DFT results

- trigonal CdZnTe₂ (P3m1), (112̄0) facet, 6.6 Å slab: PET-MAD-S 1.6 (machine-learned potential) surface energy 0.27 J/m2